Within RPBE, rhombohedral BiTlSe₂ (#166) is found to have a wavenumber of the lowest-lying optical phonon at the Brillouin zone centre (negative if imaginary) of 36.36 cm^-1.
MgHgZn2S4 (P3m1) was studied in GGA-PBE, where its wavenumber of the lowest-lying optical phonon at the Brillouin zone centre (negative if imaginary) equals 29.83 cm^-1.
half-Heusler YPdBi (+3% [110] uniaxial strain, lateral dimensions fixed) was studied in GGA-PBE, where its wavenumber of the lowest-lying optical phonon at the Brillouin zone centre (negative if imaginary) equals 110.7 cm^-1.
Within GGA-PBE, rhombohedral Li₂ZrTeO₆ (#146) is found to have a wavenumber of the lowest-lying optical phonon at the Brillouin zone centre (negative if imaginary) of 161.9 cm^-1, a mean high-frequency relative permittivity of 4.362, a static refractive index n(0) averaged over directions of 2.088 and a birefringence Δn (ne − no) of 0.054.